Calculated properties

Sn2CGe (P-4m2)
functional: MACE-MPA-0 (machine-learned potential)
remark: without LO-TO splitting
maximum zone-center phonon frequency (no LO-TO splitting): 428 cm^-1

ordered GeTe0.5Se0.5 (Pmc21)
functional: rVV10
remark: without LO-TO splitting
maximum zone-center phonon frequency (no LO-TO splitting): 194 cm^-1